Computed values

Crystal  Space group  Case  Functional  Remark  Result
AgZnAlS3  Cm, #8  -  rev-vdW-DF2  -  ΔEf -0.9 eV/atom
Ag2AlBS4  I-4  -  optB88-vdW  -  ΔEf -0.7 eV/atom
Ga4N3P  Pm, #6  on the lattice of Al4N3P  r²SCAN  without LO-TO splitting  highest optical phonon frequency at Γ 691 cm⁻¹
ordered Sc0.25In0.25Ga0.5N  P3m1, #156  at 4.5 GPa  CAM-B3LYP  -  computed band gap Eg 5.3 eV
BaCaCuGe  R3m, #160  -  PET-OMat-S (machine-learned potential)  without LO-TO splitting  highest optical phonon frequency at Γ 182 cm⁻¹
Au2ZnGeS3Te  Cm  -  PBEsol  -  D(E) averaged from about 0.2 eV below to about 0.2 eV above EF 0.110 states/eV per atom
TiCrN2  C2/m, #12  -  SevenNet-0 (machine-learned potential)  -  volume per atom 9 Å³/atom
CaMnRhP2  I-4m2  +1% uniaxial strain along [100], other dimensions held  r²SCAN  -  D(E) averaged from about 0.2 eV below to about 0.2 eV above EF 0.367 states/eV per atom; strain energy per atom 1.312 meV atom⁻¹; σ (uniaxial, tension positive) 2.743 GPa
stannite Ag2ZnSiSe4  -  -  HSE06  -  ΔEf -0.5 eV/atom
MnFeAl2  P4/mmm, #123  -1% biaxial strain in the (100) plane  PBEsol  -  volume per atom 12 Å³/atom
BaCuGe3  I4mm  -  HISS  -  D(E) averaged from about 0.4 eV below to about 0.4 eV above EF 0.178 states/eV per atom
Pt4AgTi3Cu2  Pmmm, #47  -  PBEsol  -  D(E) averaged from about 0.4 eV below to about 0.4 eV above EF 0.650 states/eV per atom; shear modulus (VRH average) 71.09 GPa; Young's modulus (Voigt–Reuss–Hill average) 190.1 GPa; highest zone-center phonon frequency of the computed cell 268.6 cm⁻¹; polycrystalline Poisson's ratio ν (Hill average) 0.337; polycrystalline longitudinal sound velocity 4.672 km s⁻¹
La2AgIn3  Cm, #8  -  r²SCAN  -  electron-phonon coupling constant λ 0.442; electronic mean free path ℓ at 300 K 4.724 nm
HfPtCu2  P4/mmm, #123  -  HSE06  -  ΔEf -0.4 eV/atom
SrCa3Sb8  Cm  -  PET-OMat-S (machine-learned potential)  -  vt (polycrystal) 1.804 km s⁻¹; Debye temperature from elastic constants 192.1 K
Sr2IrAuC  P4/mmm, #123  -  r²SCAN+SOC  -  D(E) averaged from about 0.2 eV below to about 0.2 eV above EF 0.320 states/eV per atom